First-principles data

α-quartz GeO<sub>2</sub> (P3<sub>1</sub>21)
functional: r²SCAN
modulus of rigidity (G): 27.4 GPa
Young's modulus of elasticity: 67.3 GPa
Poisson ratio: 0.23
crystal density: 4.26 g/cm3
bulk modulus of elasticity: 40.1 GPa
universal elastic anisotropy (A<sub>U</sub>): 0.53
observed: density 4.25 g/cm³ (hexagonal, 298 K), bulk modulus 30.5 GPa (quartz); GeO2 (amorphous): shear modulus 18 GPa; GeO2 (amorphous, glass): Young's modulus 43.3 GPa; GeO2 (amorphous, vitreous): Poisson's ratio 0.19 (77 K)

Ca<sub>2</sub>Pd<sub>6</sub>Sb (C2/m)
functional: r²SCAN
interband part of Im ε(ω) at a photon energy of 3 eV: 9.6
interband part of Im ε(ω) at a photon energy of 5 eV: 5.0

SrMgCu (Immm)
functional: r²SCAN
bare plasma frequency ω<sub>pl</sub>: 3.96 eV
RMS Fermi velocity: 5.36 ×10⁵ m/s
product of resistivity and mean free path: 18.5 ×10⁻¹⁶ Ω m²
minimum plasma frequency: 3.16 eV
maximum plasma frequency: 4.95 eV
resistivity–mean free path product along the best axis: 12.7 ×10⁻¹⁶ Ω m²

AgNiTe<sub>4</sub> (P2/m)
functional: r2SCAN+rVV10
R(450 nm): 65 %
R(550 nm): 70 %
R(633 nm): 74 %
R(650 nm): 74 %

YMg<sub>6</sub>Ni<sub>6</sub> (Immm)
functional: r²SCAN
Ni–Ni nearest-neighbor distance: 2.54 Å
NN Mg–Ni separation: 2.58 Å
NN Y–Mg separation: 2.91 Å

C15H16N2O3 (P-1)
functional: r2SCAN+rVV10
formation energy from the elements: -0.2 eV/atom

C<sub>8</sub>H<sub>9</sub>N<sub>3</sub>O<sub>3</sub> (P2<sub>1</sub>)
functional: r2SCAN+rVV10
C 2p PDOS per atom integrated over occupied states: 2.7
band center ε_2p − E<sub>VBM</sub> of occupied C states: -5.30 eV
H 1s PDOS per atom integrated over occupied states: 0.6
band center ε_1s − E<sub>VBM</sub> of occupied H states: -6.26 eV
O 2p PDOS per atom integrated over occupied states: 4.5
band center ε_2p − E<sub>VBM</sub> of occupied O states: -3.97 eV

Sc<sub>5</sub>RhAl<sub>4</sub> (P4/mmm)
functional: r²SCAN
L*: 81
CIELAB red-green coordinate a*: -1
CIELAB b*: 6
chroma in the CIE L*a*b* colour space: 6

ScCrRh<sub>2</sub> (P4/mmm)
functional: r²SCAN
average Bader volume of Sc: 9.5 Å^3
average Bader volume of Cr: 11.5 Å^3
average Bader volume of Rh: 19.9 Å^3

LaNiRu<sub>2</sub>Ga<sub>4</sub> (R-3m)
functional: r²SCAN
remark: metallic, and in good metals electrons carry most of the heat
B/G ratio: 2.24
compressional wave velocity: 4.85 km s⁻¹
transverse wave speed c<sub>T</sub>: 2.56 km s⁻¹
Debye velocity: 2.87 km s⁻¹
Θ<sub>D</sub>: 332 K
κ<sub>L</sub>,min: 0.84 W/(m K)

CaZn<sub>2</sub>Al<sub>5</sub> (Immm)
functional: r²SCAN
NN Zn–Al separation: 2.51 Å
NN Ca–Zn separation: 3.11 Å

Ba5Bi2AsO (Cmc21)
functional: r2SCAN+rVV10
Ba 5d projected DOS at the Fermi level (states/eV per Ba atom): 0.10
Bi 6s projected DOS at the Fermi level (states/eV per Bi atom): 0.004
Bi 6p projected DOS at the Fermi level (states/eV per Bi atom): 0.68
As 4s projected DOS at the Fermi level (states/eV per As atom): 0.001
As 4p projected DOS at the Fermi level (states/eV per As atom): 0.23
O 2p projected DOS at the Fermi level (states/eV per O atom): 0.006

NiZnSb2 (P-3m1)
functional: r²SCAN
optical absorption per unit volume of a small spherical particle in water between 400 and 700 nm: 14 μm²/μm³
optical absorption per unit volume of a small spherical particle in water between 700 and 1350 nm: 3.0 μm²/μm³

NbNi<sub>2</sub>Pd (Pmmn)
functional: r²SCAN
bare plasma frequency ω<sub>pl</sub>: 3.50 eV
RMS Fermi velocity: 3.08 ×10⁵ m/s
product of resistivity and mean free path: 13.7 ×10⁻¹⁶ Ω m²
minimum plasma frequency: 2.77 eV
maximum plasma frequency: 3.94 eV
resistivity–mean free path product along the best axis: 10.4 ×10⁻¹⁶ Ω m²

K<sub>3</sub>PoS<sub>2</sub> (P-62m)
functional: r2SCAN+rVV10
average net Bader charge per K atom: 0.80 e
average net Bader charge per Po atom: -0.77 e
average net Bader charge per S atom: -0.82 e

CoPt<sub>3</sub> (C2/m)
functional: r²SCAN
DOS at the Fermi level (SOC included): 0.94 per eV per atom
spin-orbit-corrected cohesive energy E<sub>coh</sub>: 5.09 eV/atom